First-principles data

formula & symmetry & functional & magnetic moment [Bohr magnetons per atom] \\
\hline
BaZnTi2N4 & P213 & DFT-r2SCAN & 0.00 \\
Nb2Mn4Si5 & #72 & DFT-PBEsol & 0.00 \\